Q: What does PET-OMAD-S (machine-learned potential) give for W₂FeB₂ in Immm (remark: without LO-TO splitting)?
A: The highest Γ-point phonon frequency is 637 cm-1.